DFT results

DFT (PBEsol) gives an ultrathin sheet of WReSe$_2$S$_2$ (remark: doubtful: the cell and its end members may not have kept one structure) an enthalpy of mixing from the two-dimensional end members WReS$_4$ and WReSe$_4$ of the same structure type of -3.145 meV/atom. DFT-LDA gives an ultrathin sheet of WReSeS$_3$ (remark: doubtful: it includes the strain energy of another functional's geometry) an enthalpy of mixing from the two-dimensional end members WReS$_4$ and WReSe$_4$ of the same structure type of -16.66 meV/atom. DFT-LDA predicts that an ultrathin sheet of WReSe$_3$S (remark: doubtful: it includes the strain energy of another functional's geometry) has an enthalpy of mixing from the two-dimensional end members WReS$_4$ and WReSe$_4$ of the same structure type of 8.794 meV/atom.